Calculated properties

| compound | symmetry | method | D(E) averaged from about 0.4 eV below to about 0.4 eV above E$_F$ [states/eV per atom] |
|---|---|---|---|
| CaCdPb | P-62m | LDA | 0.236 |